Simulation summary

Q: What does r²SCAN with HSE06 band edges give for antisite Cu on the Bi sublattice in Bi2CuSbO6 in P2_1/c (defect formation energy minimized over growth conditions) (remark: further charges may be stable)?
A: The defect formation energy at the valence band maximum (q = 0) is 1.06 eV, the defect formation energy at the valence band maximum (q = -1) is 1.71 eV, the defect formation energy at the valence band maximum (q = -2) is 3.20 eV and the defect formation energy at the valence band maximum (q = -4) is 7.42 eV.

Task: estimate the r²SCAN+rVV10 result for SrCa3Pt in Pmn2_1.
Answer: exfoliation energy (E_exf) 56.7 meV Å⁻², per-atom exfoliation energy 305 meV per atom, density of states D(E_F) of the free-standing layer 0.75 per eV per atom, monolayer work function 2.69 eV and layer thickness d (between outermost atomic centres) 4.97 angstrom

Q: What does r²SCAN+rVV10 with HSE06 band edges give for a P-on-S substitution in rock-salt SrS in Fm-3m?
A: The unpaired-spin count for q = +3 is 0.00, the unpaired-spin count for q = +1 is 2, the unpaired-spin count for q = 0 is 1 and the unpaired-spin count for q = -1 is 0.00.

Task: estimate the HSE06 result for a S-on-N substitution in Mg2TaN3 in C2/m (Wyckoff position 8j (0.25, 0.17, 0.27)).
Answer: ε(+/0) − E_v 2.13 eV and E_c − ε(+/0) 0.00 eV

Q: What does PBE0 give for Nb on Sn's site next to Zn on Sn's site in rutile SnO2 in P42/mnm?
A: The E_bind for Nb_{Sn}^+ + Zn_{Sn}^0 -> (Nb_{Sn}-Zn_{Sn})^+ (> 0 is attractive) is 0.57 eV, the E_bind for Nb_{Sn}^+ + Zn_{Sn}^- -> (Nb_{Sn}-Zn_{Sn})^0 (> 0 is attractive) is 1.13 eV and the E_bind for Nb_{Sn}^+ + Zn_{Sn}^2- -> (Nb_{Sn}-Zn_{Sn})^- (> 0 is attractive) is 1.48 eV.

Task: estimate the r2SCAN result for a (101)-oriented surface of Cu2Sb in P4/nmm (top layer Sb, then Cu).
Answer: perpendicular relaxation of the outermost antimony atoms away from the slab's central plane -0.14 angstrom

Task: estimate the r2SCAN result for the (110) surface of β-ZnP2 in P21/c (ending in 2 Zn over ZnP, from the bulk band edges).
Answer: ionization potential 4.56 eV

Task: estimate the r2SCAN result for Ba2Ru7O18 in P-1.
Answer: E_form -1.51 eV per atom

Task: estimate the r2SCAN result for a (0001)-oriented surface of LiSmGe in P-62m (top layer Sm3Ge, then Li3Ge2).
Answer: E_vac − E_F 3.34 eV

Task: estimate the r²SCAN+rVV10 with HSE06 band edges result for a N-on-Se substitution in Mg3Te2Se in Cc (remark: further charges may be stable).
Answer: ε(0/-) − E_v 0.67 eV and E_c − ε(0/-) 2.53 eV

Task: estimate the r²SCAN with HSE06 band edges result for a N-on-O substitution in SrCu2O2 in I4_1/amd (remark: further charges may be stable).
Answer: PL FWHM (300 K, electron capture, initial charge 0) 0.38 eV

Q: What does HSE06 give for a B-on-Ge substitution paired with the Ge vacancy in zinc-blende Si0.5Ge0.5 (ordered mixed crystal) (remark: B_Ge–v_Ge(-1) can rearrange into a lower defect; v_Ge(0) can rearrange into a lower defect)?
A: The E_bind for B_{Ge}^- + V_{Ge}^0 -> (B_{Ge}-V_{Ge})^- (> 0 is attractive) is 0.03 eV.

Task: estimate the r²SCAN with HSE06 band edges result for a native P interstitial in ordered GaAs0.25P0.75 in P-43m.
Answer: ε(+/0) − E_v 0.62 eV, E_c − ε(+/0) 1.32 eV, ε(0/-) − E_v 1.03 eV and E_c − ε(0/-) 0.92 eV

Q: What does r²SCAN with HSE06 band edges give for S on N's site in Mg3BN3 in P63/mmc (site 2c at 1/3 2/3 0.25, in the growth that favours it most) (remark: further charges may be stable)?
A: The defect formation energy at the valence band maximum (q = +1) is -0.77 eV and the defect formation energy at the valence band maximum (q = -1) is 4.92 eV.

Q: What does r2SCAN give for the (11-1) surface of AgPdZr2F11 in C2/m (ending in F over AgF and F, from the bulk band edges)?
A: The ionization potential is 6.17 eV.

Task: estimate the HSE06 result for a (10-14)-oriented surface of YIn(BO3)2 in R-3 (top layer O, then O and YInB2O2, from the bulk band edges).
Answer: EA 2.11 eV

Task: estimate the r²SCAN with HSE06 band edges result for a Mg-on-Al substitution in ordered Ga0.875Al0.125P in F-43m (defect formation energy minimized over growth conditions).
Answer: defect formation energy with E_F halfway between the VBM and CBM 0.48 eV

Task: estimate the r2SCAN result for a C-on-S substitution paired with a W-on-Mo substitution in 2H-MoS2 in P6_3/mmc (remark: at or just beyond a band edge in HSE06).
Answer: ε(-/2-) − E_v 1.09 eV

Task: estimate the r2SCAN result for an isolated Zr solute atom in CsCl-type FeRh (remark: it replaces Fe; with a chemical potential of -0.46 eV for the replaced atom).
Answer: E_sol relative to the pure solute element -1.14 eV

Task: estimate the r²SCAN+rVV10 result for IrBr3 in C2/m.
Answer: 1L electron affinity 3.92 eV, layer thickness d (between outermost atomic centres) 2.79 angstrom, relaxation strain of the exfoliated layer 0.0 %, center-to-center distance between adjacent layers in the bulk 5.99 angstrom and minimum interlayer atom–atom distance 3.76 angstrom

Q: What does r²SCAN with HSE06 band edges give for the Al vacancy in ordered Ga0.5Al1.5O3 in P-1 (lattice site 2i, frac. coords [0.32, 0.08, 0.68])?
A: The unpaired-spin count for q = -2 is 1 and the unpaired-spin count for q = -3 is 0.00.

Task: estimate the r²SCAN with HSE06 band edges result for a Zr-on-Sc substitution in cubic ScN (remark: further charges may be stable; Its formation energy is below zero at every Fermi level, so either the crystal takes up this defect in bulk, or a competing phase that would limit it isn't listed).
Answer: ε(+/0) − E_v 0.92 eV and E_c − ε(+/0) 0.00 eV

Q: What does r2SCAN give for the (10-10) surface of ZnS in P63mc (ending in Zn7S7 over Zn6S6)?
A: The occupied surface-state energy relative to the VBM is 1.88 eV and the half the trace of the surface stress tensor (tensile positive) is -0.2 N/m.

Task: estimate the r²SCAN with HSE06 band edges result for a native Y interstitial in YSc2N3 in P-3m1 (remark: further charges may be stable).
Answer: ε(3+/2+) − E_v 0.90 eV, E_c − ε(3+/2+) 0.01 eV, ε(2+/+) − E_v 0.91 eV, E_c − ε(2+/+) 0.00 eV, ε(+/0) − E_v 0.91 eV and E_c − ε(+/0) 0.00 eV